Computed values

With PET-OMAD-S+D3(BJ) (machine-learned potential), we obtain for CsI3Mg in P63/mmc a volume of 36.3 Å³/atom.
With WC, we obtain for Rh4Ru2Sc3Zr3 in I4/mmm a computed band gap of 0.00 eV.
Calculations on MoPt2 in Immm (-2% uniaxial strain along [010]) with PET-OMAD-S (machine-learned potential) yield a lowest optical phonon at the zone centre (negative if imaginary) of 112.3 cm⁻¹.
Calculations on HfO2 in Pca21 (-2% [010] uniaxial strain) with vdW-DF yield an energy relative to the unstrained cell of 4.497 meV/atom and a uniaxial stress, positive in tension of -6.106 GPa.